We ran HSE06 ΔSCF on a Ga atom (bonded to 3 N at 1.95 to 1.97 Å; 1.9 Å from the defect's centre; 3.5 Å into the Al0.25Ga0.75N from the interface at the Ga face (0001) of Al0.25Ga0.75N) at an N vacancy (charge +1; 4.0 Å into the Al0.25Ga0.75N from the interface at the Ga face (0001) of Al0.25Ga0.75N) in a stack of Al2O3 on (0001) Al0.25Ga0.75N (remark: atoms' shifts narrowly missed their lab check; one small model of the interface; the glass has partly ordered) and found that its Ga 2p core-level shift (CLS) referenced to the same atom in the defect-free cell is 0.45 eV.